First-principles data

crystal & space group & method & remark & ΔE$_{f}$ [eV/atom] & measured \\
\hline
InS$_{3}$Y & Cmc2$_{1}$ & HSE06+D3(BJ) & doubtful: it includes the strain energy of another functional's geometry & -1.60 & - \\
BaGeLi$_{2}$SSe$_{3}$ & P1 & BEEF-vdW & doubtful: it includes the strain energy of another functional's geometry & -1.23 & - \\
Ag$_{2}$Br$_{6}$W & R-3 & vdW-DF-C09 & doubtful: it includes the strain energy of another functional's geometry & -0.68 & - \\
Au$_{8}$NbTi & P4/m & HSE06 hybrid DFT & doubtful: it includes the strain energy of another functional's geometry & -0.16 & - \\
P$_{2}$ScTi$_{3}$ & I4mm & r2SCAN+SOC & - & -1.18 & - \\
In$_{2}$Se$_{6}$Sn$_{3}$ & P-31m & MACE-MPA-0 (machine-learned potential) & - & -0.42 & - \\
LiNbO3-type magnesium titanate & R3c & r2SCAN+rVV10 & doubtful: it includes the strain energy of another functional's geometry & -3.32 & MgTiO3 (geikielite, rhombohedral, R-3): formation enthalpy = -1573 kJ/mol (298 K) \\
Co3Ni5Si4 & P3m1 & r2SCAN meta-GGA & - & -0.41 & - \\